Computed values

* fluorine substituting for oxygen in amorphous InGaZnO₄ with a low density of 5.53 g/cm³, O site originally coordinated by Ga (1.91 Å) and three Zn (2.01, 2.03 and 2.19 Å): HSE06 (relaxed in HSE06) (remark: a learned potential made the glass; not checked against measurements; one site in one model) transition level (+1/-1) below Ec -0.43 eV